Calculated properties

Pd8Hf [#139] by MACE-MPA-0 (machine-learned potential) → C44 79.37 GPa, Poisson's ratio (Voigt–Reuss–Hill average) 0.344, longitudinal sound velocity vl (polycrystalline) 4.389 km s⁻¹, vt (polycrystal) 2.141 km s⁻¹, Debye temperature from elastic constants 284.8 K
GaCaNO [#29] by AK13 → median energy of optical transitions 8.688 eV
MoTiNbS6 [#156] by MS0 (remark: doubtful: it includes the strain energy of another functional's geometry) → heat of formation -1.03 eV/atom
C18H16S2 [#14], external pressure of 4.5 GPa by HSEsol → calculated direct band gap 3.218 eV
Cu2Nb [#139], using the MoCu2 cell parameters by DFT (r2SCAN) → K0 220 GPa
Al3Co6Y2B [#187] by MACE-MPA-0 (machine-learned potential) → volume per atom 13.9 A^3/atom
TiZrHfSe6 [#149] by HSE06+D3 → calculated direct band gap 1.384 eV
CSe2 [P42/mnm] by HSE06+D3 → calculated direct band gap 3.255 eV, C11 2.77 GPa, C12 2.78 GPa, C13 2.48 GPa, C33 3.88 GPa, C44 0.92 GPa